Simulation summary

Zr4O (space group Cmce), (001) surface by r2SCAN => surface energy γ 1.83 J/m²
(010)-oriented Cs2MnTe2 surface (space group Ibam) by r²SCAN+rVV10 => surface energy γ 0.18 J/m²
Ca3Pm3Tl2ON (space group P4mm), (100) surface by r²SCAN+rVV10 => surface energy γ 1.13 J/m²
(110)-oriented MgZrIrAl surface (space group F-43m) by r2SCAN => surface energy γ 1.73 J/m²
(211)-oriented GaTi2TaO8 surface (space group Pc) by r2SCAN => surface energy γ 1.16 J/m²
Pd7B3 (space group P63mc), (11-21) surface by r2SCAN => surface energy γ 1.63 J/m²
YMgCu4 (space group Cmmm), (221) surface by r2SCAN => surface energy γ 1.32 J/m²
Mg2CoRh5B2 (space group P4/mbm), (311) surface by r2SCAN => surface energy γ 2.18 J/m²